OH-covered wurtzite ZnO(0001) with 5.6 bridging OH groups per nm², reaction OH* + phenol → OPh* + H2O (surface group's replacement), 1.08 nm² simulation cell by r2SCAN+rVV10 (remark: not checked against measurements; no saddle was found; the barrier from the intact adsorbed state is unknown; the polar slab has an unscreened field; the product isn't quite the equation's) → activation energy relative to the initial point of the path 0.00 eV, overall activation energy, largest rise from any state to a later one, with desorption included 1.41 eV